Computed values

Q: What does PBEsol+DMFT give for SnIn2MnO6 (R3, rhombohedral) (ε_biax = -1.5% in the (10-10) plane)?
A: The largest long-lived d-shell local moment in the paramagnetic state is 4.842 μB and the maximum equal-time d-shell moment is 4.857 μB.

Task: estimate the PBEsol+DMFT result for Ga3Mn2 (P-3m1, trigonal) (ε_biax = -3.6% in the (0001) plane).
Answer: largest long-lived d-shell local moment in the paramagnetic state 1.567 μB, maximum equal-time d-shell moment 2.429 μB and mass enhancement m*/m 3.336

Q: What does PBEsol+DMFT give for IrMn2Cr (Fm-3m, cubic)?
A: The largest long-lived d-shell local moment in the paramagnetic state is 4.004 μB and the maximum equal-time d-shell moment is 4.151 μB.

Task: estimate the PBEsol+DMFT result for MnTbSb2 (P4/nmm, tetragonal).
Answer: largest long-lived d-shell local moment in the paramagnetic state 3.407 μB and maximum equal-time d-shell moment 3.575 μB

Task: estimate the PBEsol+DMFT result for Fe3Co5Pd2 (P3m1).
Answer: largest long-lived d-shell local moment in the paramagnetic state 2.383 μB and maximum equal-time d-shell moment 2.684 μB

Task: estimate the PBEsol+DMFT result for Al2NiB2 (P4/mbm, tetragonal).
Answer: largest long-lived d-shell local moment in the paramagnetic state 0.042 μB, maximum equal-time d-shell moment 1.018 μB and mass enhancement m*/m 1.074

Task: estimate the PBEsol+DMFT result for Na2FeH4 (I4/mmm).
Answer: largest long-lived d-shell local moment in the paramagnetic state 0.869 μB, maximum equal-time d-shell moment 1.536 μB and mass enhancement m*/m 2.906

Q: What does PBEsol+DMFT give for ScRu2 (Fd-3m)?
A: The largest long-lived d-shell local moment in the paramagnetic state is 0.148 μB, the maximum equal-time d-shell moment is 1.547 μB and the mass enhancement m*/m is 1.220.

Task: estimate the PBEsol+DMFT result for Sr2FeO3H (Immm).
Answer: largest long-lived d-shell local moment in the paramagnetic state 4.518 μB and maximum equal-time d-shell moment 4.560 μB

Q: What does PBEsol+DMFT give for NiCaO2 (P4/mmm, tetragonal) (4 GPa)?
A: The largest long-lived d-shell local moment in the paramagnetic state is 1.655 μB and the maximum equal-time d-shell moment is 1.770 μB.

Q: What does PBEsol+DMFT give for ZrVCrN3 (P3m1, trigonal) (ε_biax = -0.75% in the (0001) plane)?
A: The largest long-lived d-shell local moment in the paramagnetic state is 2.350 μB and the maximum equal-time d-shell moment is 2.717 μB.

Task: estimate the PBEsol+DMFT result for TiTaN (P4/nmm, tetragonal).
Answer: largest long-lived d-shell local moment in the paramagnetic state 0.247 μB, maximum equal-time d-shell moment 1.621 μB and mass enhancement m*/m 1.179

Task: estimate the PBEsol+DMFT result for Sn3GaMn4 (R3, rhombohedral).
Answer: largest long-lived d-shell local moment in the paramagnetic state 3.265 μB and maximum equal-time d-shell moment 3.467 μB

Task: estimate the PBEsol+DMFT result for Mo2Sr2CP2 (C2/m, monoclinic).
Answer: largest long-lived d-shell local moment in the paramagnetic state 0.271 μB, maximum equal-time d-shell moment 1.756 μB and mass enhancement m*/m 1.202

Task: estimate the PBEsol+DMFT result for Ga2PdCo2IrMn2 (P-4m2, tetragonal) (8 GPa).
Answer: largest long-lived d-shell local moment in the paramagnetic state 3.597 μB and maximum equal-time d-shell moment 3.750 μB

Task: estimate the PBEsol+DMFT result for Ga2Fe3Re3 (Pmmm, orthorhombic) (cell parameters taken from Mn3Fe3Ga2).
Answer: largest long-lived d-shell local moment in the paramagnetic state 1.573 μB and maximum equal-time d-shell moment 2.143 μB

Task: estimate the PBEsol+DMFT result for C10H24N2NiO6 (C2, monoclinic) (3 GPa).
Answer: largest long-lived d-shell local moment in the paramagnetic state 1.849 μB and maximum equal-time d-shell moment 1.891 μB

Q: What does PBEsol+DMFT give for Zn2SbTi3O8 (R-3m, rhombohedral)?
A: The largest long-lived d-shell local moment in the paramagnetic state is 0.327 μB, the maximum equal-time d-shell moment is 1.341 μB and the mass enhancement m*/m is 1.580.

Task: estimate the PBEsol+DMFT result for PtPd2Ni6 (C2/m).
Answer: largest long-lived d-shell local moment in the paramagnetic state 0.462 μB, maximum equal-time d-shell moment 1.054 μB and mass enhancement m*/m 2.245

Task: estimate the PBEsol+DMFT result for Al5Zn2Ti (C2/m, monoclinic).
Answer: largest long-lived d-shell local moment in the paramagnetic state 0.132 μB, maximum equal-time d-shell moment 1.673 μB and mass enhancement m*/m 1.067

Q: What does PBEsol+DMFT give for Mn3Ni5 (I4/mmm, tetragonal)?
A: The largest long-lived d-shell local moment in the paramagnetic state is 3.565 μB and the maximum equal-time d-shell moment is 3.712 μB.

Q: What does PBEsol+DMFT give for PdCu2Te6 (P-31m) (+1.5% biaxial strain in the (0001) plane)?
A: The largest long-lived d-shell local moment in the paramagnetic state is 0.029 μB, the maximum equal-time d-shell moment is 0.815 μB and the mass enhancement m*/m is 1.005.

Q: What does PBEsol+DMFT give for PtMn2Cr (Fm-3m, cubic)?
A: The largest long-lived d-shell local moment in the paramagnetic state is 4.251 μB and the maximum equal-time d-shell moment is 4.355 μB.

Q: What does PBEsol+DMFT give for CrMoSb4 (Cm, monoclinic) (ε_biax = +1.2% in the (001) plane)?
A: The largest long-lived d-shell local moment in the paramagnetic state is 2.695 μB and the maximum equal-time d-shell moment is 3.174 μB.